Simulation summary

We ran RPBE//rev-vdW-DF2 on SiIOCH(CH₃)₂* → SiOCH(CH₃)₂* + I* on Si/Ti-terminated Ti₅Si₃(0001) (remark: not checked against measurements; the program warned about an electronic state) and found that its ΔE_rxn (species adsorbed separately) is -0.73 eV.

We ran optB88-vdW//rev-vdW-DF2 on the splitting of surface-bound SiH₂OCH₃ into surface-bound CH₃O and SiH₂ on the Si-terminated (210) face of HfSi (b shortest, a longest) (remark: not checked against measurements) and found that its ΔE_rxn (species adsorbed separately) is -0.11 eV.

When the reaction SiClI3* → SiClI2* + I* on Si-terminated Mo5Si3(110) is calculated with optB88-vdW//rev-vdW-DF2 (remark: not checked against measurements), the ΔE_rxn (species adsorbed separately) is -0.53 eV.

We ran r2SCAN+rVV10//rev-vdW-DF2 on the dissociation of adsorbed SiI₂OH into adsorbed SiI₂ and OH on Si-terminated hexagonal MoSi₂(10-11) (remark: not checked against measurements; the surface itself rearranges) and found that its ΔE_rxn (species adsorbed separately) is -0.41 eV.

We ran rev-vdW-DF2 on Al(CH₃)₂Cl₂(ads) → Al(CH₃)₂Cl(ads) + Cl(ads) on Al-terminated Ni₂Al₃(10-11) (remark: this method puts whole depositions too far uphill) and found that its ΔE_rxn (species adsorbed separately) is -0.33 eV.

We ran r2SCAN+rVV10//rev-vdW-DF2 on the reaction CH2CHCH2* → CH2CHCH* + H* on Al/Rh-terminated RhAl(110) precovered with 5.9 AlCl per nm² (1.01 nm² cell) (remark: not checked against measurements; an adsorbed state may be short-lived) and found that its ΔE_rxn (species adsorbed separately) is 0.85 eV.

When CH₃CC(ads) → CH₂CC(ads) + H(ads) on Al-terminated NiAl(100) is calculated with optB88-vdW//rev-vdW-DF2 (remark: not checked against measurements), the ΔE_rxn (species adsorbed separately) is -0.33 eV.

We ran optB88-vdW//rev-vdW-DF2 on the reaction Al(C2H5)2(acac)* → Al(C2H5)2* + acac* on Al/Cu-terminated η2-CuAl(001) (axes b < c < a) (acac: acetylacetonate) (remark: this method puts whole depositions too far uphill) and found that its ΔE_rxn (species adsorbed separately) is 0.97 eV.

We ran optB88-vdW//rev-vdW-DF2 on the surface reaction N₂H₄(ads) → 2 NH₂(ads) on Ru(101̄5) with 1.8 preadsorbed Cp ligands per nm² (1.69 nm² cell) (remark: not checked against measurements) and found that its ΔE_rxn (species adsorbed separately) is -2.44 eV.

When the reaction F* + SiMe3* → SiMe3F (ligand's removal by a reducing agent's fragment; following SiMe3F → SiMe3* + F*; the grafted Si is bonded to three Co of the surface) on adsorbate-free Co(0001) (in-plane supercell area 0.84 nm²) is calculated with r2SCAN+rVV10 (remark: not checked against measurements), the energy change of reaction, final state = separated products is 0.43 eV.

When the Ni(CO)₃* fragmentation step giving Ni(CO)₂* + CO* on an Ni(111) slab is calculated with RPBE//rev-vdW-DF2 (remark: this method puts whole depositions too far uphill), the ΔE_rxn (species adsorbed separately) is -0.30 eV.

When the decomposition of HCOOH* into COOH* and H* over Rh(211) with MeCp preadsorbed at 1.7 × 10¹⁴ cm⁻² (slab cell with a surface area of 1.78 nm²) is calculated with rev-vdW-DF2 (remark: not checked against measurements; the layer has a lower arrangement that the search missed), the ΔE_rxn (species adsorbed separately) is -0.74 eV.

When the etch step (*As)(*Br)InBr2 → the surface without it + InBr3(g) (InBr3 leaving; once the site has reacted with 3 Br2) on bare InAs(110) (1.57 nm² cell) is calculated with r2SCAN+rVV10 (remark: not checked against measurements), the ΔE_rxn including desorption of the products is 1.43 eV.

When dissociation of adsorbed Al(C₂H₅)I₂ into Al(C₂H₅)I* and I* on Al-terminated ZrAl₃(110) (D0₂₃ structure) is calculated with rev-vdW-DF2 (remark: this method puts whole depositions too far uphill), the ΔE_rxn (species adsorbed separately) is -0.24 eV.

We ran RPBE//r2SCAN+rVV10 on the etch step (*Si)3CH + NF2(g) → (*Si)3C• + NHF2(g) (NF2• taking H) on 4H-SiC(000-1) surface with each topmost C atom terminated by one H atom (A_cell = 0.98 nm²) (remark: not checked against measurements; on the hexagonally stacked one of this polytype's two terraces; the product is barely a minimum) and found that its energy change on forming the adsorbed products from the separated reactants is 0.93 eV and its desorption energy E_des of the volatile product is 0.13 eV.

When the reaction CH3NH2* → CH3* + NH2* on Sc/Si-terminated ScSi(010) (axes c < a < b) is calculated with r2SCAN+rVV10//rev-vdW-DF2 (remark: not checked against measurements), the ΔE_rxn (species adsorbed separately) is -1.24 eV.

We ran optB88-vdW//rev-vdW-DF2 on the reaction Si2H6* → 2 SiH3* on Co/Si-terminated CoSi(100) precovered with 3.2 Me-amd per nm² (1.56 nm² cell, Me-amd: N,N'-dimethylacetamidinate) (remark: not checked against measurements; it may split as it lands; the layer has a lower arrangement that the search missed) and found that its ΔE_rxn (species adsorbed separately) is -0.92 eV.

We ran r2SCAN+rVV10//rev-vdW-DF2 on the reaction Mo(N(CH3)2)2N* → Mo(N(CH3)2)2* + N* on Mo/N-terminated β-Mo2N(001) (remark: this method puts whole depositions too far uphill) and found that its ΔE_rxn (species adsorbed separately) is 0.31 eV.

We ran r2SCAN+rVV10 on the etch step (*Si)2CCl2 + Cl(g) → (*Si)CCl3 + *Si• (Cl• breaking the C-Si back bond, from the C side; once the site has reacted with 1 Cl2; C in place of the reacting Si atom) on Cl-terminated Si(100)-(2×1), one Cl per dimer atom (1.18 nm² slab cell) (remark: not checked against measurements; includes the strain of a crowded layer; other bonds change too; without the halogen atom's spin-orbit coupling) and found that its E(product) − E(separated reactants) is -2.75 eV.

When Ta(CH₃O)₄* dissociation into Ta(CH₃O)₃* + CH₃O* on the nitrogen-terminated (10-11) surface of ε-TaN is calculated with RPBE//rev-vdW-DF2 (remark: this method puts whole depositions too far uphill), the ΔE_rxn (species adsorbed separately) is -0.29 eV.

We ran r2SCAN+rVV10 on the etch step (*GeH)(*Si)2Si(OH) + HF(g) + H2O(g) → (*GeH)(*Si)SiF(OH) + *SiH + H2O(g) (HF breaking the Si-Si back bond, with H2O as the proton's relay) on (100) surface of Si₀.₅Ge₀.₅ whose dimers each carry OH on silicon and H on germanium, on alternate sides of the row (scission of the 2.35 Å bond at the Si center initially coordinated by one O (1.66 Å), two Si (2.35, 2.36 Å) and one Ge (2.47 Å), 1.22 nm² cell) (remark: not checked against measurements; one random arrangement of the alloy; other bonds change too) and found that its overall reaction energy (isolated reactants to isolated products) is -0.83 eV and its energy change on forming the adsorbed products from the separated reactants is -1.31 eV.

We ran PBE0-D3(BJ) on r2SCAN+rVV10 geometries on the reaction Se-Se + H2 → Se-H + H-Se of one molecule with one Se-Se bond in amorphous As2Se3 (at one 2.37 Å bond picked for a low product, with the attacked Se bonded to 1 Se and 1 As, and the leaving Se to 1 Se and 1 As at an angle of 97° to the bond) (remark: the same calculation in r2SCAN+rVV10 missed its lab check on reaction energies; a learned potential made the glass) and found that its energy change on reaction, starting from the free gas and the gas-free glass (negative when favoured) is -0.11 eV.

When the reaction Ni(CH3CH(CH2)NC(CH3)NCH(CH3)CH3)(iPr-amd)* → Ni(iPr-amd)* + CH3CH(CH2)NC(CH3)NCH(CH3)CH3* on Ni/Si-terminated NiSi(010) (axes b < a < c) (iPr-amd: N,N'-diisopropylacetamidinate) is calculated with r2SCAN+rVV10//rev-vdW-DF2 (remark: this method puts whole depositions too far uphill; the surface itself rearranges), the ΔE_rxn (species adsorbed separately) is -1.89 eV.

We ran RPBE//rev-vdW-DF2 on CH₃N(CH₂)CH₂* → CH₂N(CH₂)CH₂* + H* on Pt(111) (remark: not checked against measurements) and found that its ΔE_rxn (species adsorbed separately) is -0.20 eV.

When the reaction Zn-O + H2 → Zn-H + H-O of one molecule with one Zn-O bond in glassy InGaZnO₄ (local environment of one typical 2.06 Å bond: 5 O around the attacked Zn, 2 Zn and 2 In around the departing O, with angles of 84°, 115° and 138° to the bond at the latter) is calculated with r2SCAN on r2SCAN+rVV10 geometries (remark: the same calculation in r2SCAN+rVV10 missed its lab check on reaction energies; a learned potential made the glass; other bonds change too; the search is unsure in glasses with a metal; reducing the cations instead may be far more favourable), the energy change on reaction, starting from the free gas and the gas-free glass (negative when favoured) is 1.22 eV.

When the reaction Hf(N(CH3)2)3(NH2)(Cp)* → Hf(HN(CH3)2)(N(CH3)2)2Cp(NH)* on Hf/N-terminated HfN(100) is calculated with r2SCAN+rVV10//rev-vdW-DF2 (remark: this method puts whole depositions too far uphill), the ΔE_rxn (species adsorbed separately) is 0.11 eV.

We ran HSE06-D3(BJ)//r2SCAN+rVV10 on the etch step *Sr + *OH + HF(g) + HF(g) → *Sr-F + HF(g) + H2O(g) (HF turning OH into H2O, with a second HF as the proton's relay, with its F going to Sr) on hydroxylated SrO-terminated (001) surface of tetragonal SrTiO₃ with 3.3 Sr–Sr bridging OH/nm² and 3.3 lattice OH/nm² (1.21 nm² slab cell) (remark: not checked against measurements; other bonds change too; the surface is metastable, as it has a lower form) and found that its overall reaction energy, separated reactants to separated products is 0.00 eV and its energy of the adsorbed product state with respect to the separated reactants is -2.82 eV.

When the reaction Me-amd* → CH3CNCH3* + CH3N* on Co/Si-terminated CoSi2(110) (Me-amd: N,N'-dimethylacetamidinate) is calculated with rev-vdW-DF2 (remark: not checked against measurements), the ΔE_rxn (species adsorbed separately) is -0.64 eV.

When the ligand transfer F* + AlCl(CH3)2 → Cl* + AlF(CH3)2, which hands Cl to a top Sn atom (originally bonded to 5 O and 1 F) on fluorinated (110)-oriented rutile SnO₂ with a surface fluorine concentration of 9.3 atoms nm⁻² (1.29 nm² slab cell) is calculated with rev-vdW-DF2//r2SCAN+rVV10 (remark: not checked against measurements; other bonds change too; sensitive to the slab's thickness), the overall reaction energy, separated reactants to separated products is -0.50 eV.

When the reaction Ge-Ge + HCl → Ge-Cl + H-Ge of one molecule with one Ge-Ge bond in amorphous GeSe (lowest found in a search over such bonds) is calculated with PBE0-D3(BJ) on r2SCAN+rVV10 geometries (remark: the same calculation in r2SCAN+rVV10 missed its lab check on reaction energies; a learned potential made the glass), the energy change on reaction, starting from the free gas and the gas-free glass (negative when favoured) is -0.41 eV.

We ran RPBE//r2SCAN+rVV10 on the reaction OH* → O* + H* (ligand's decomposition on a metal; following H2O → OH* + H) on adsorbate-free Ta(110) (in-plane supercell area 1.23 nm²) (remark: not checked against measurements) and found that its energy change of the reaction is -1.50 eV.

When N(CH₃)₃* dissociating to CH₃N(CH₂)CH₃* + H* on Al/Cu-terminated θ-CuAl₂(101) is calculated with RPBE//rev-vdW-DF2 (remark: not checked against measurements), the ΔE_rxn (species adsorbed separately) is 0.53 eV.